DFT results

crystal, system, theory, remark, O IAO charge (ground state) [e]
SiO2 on the polar faces of 4H-SiC, O atom (bonded to 2 Si at 1.59 to 1.60 Å with an angle of 133°; 3.0 Å from the defect's centre; 1.8 Å into the amorphous SiO2 from the interface at the C face (000-1) of 4H-SiC) at a C dangling bond (backed by three Si) with added F (charge 0; 0.2 Å into the 4H-SiC from the interface at the C face (000-1) of 4H-SiC) in a stack, DFT-HSE06, one small model of the interface, -0.90
SiO2 film on the Si(110) substrate, O atom (bonded to 2 Si at 1.62 Å with an angle of 127°; 2.2 Å from the defect's centre; 5.3 Å into the amorphous SiO2 from the interface) at a Si dangling bond (backed by three O) with added Cl (charge 0; 4.6 Å into the amorphous SiO2 from the interface) in a stack, DFT-HSE06, one small model of the interface, -0.91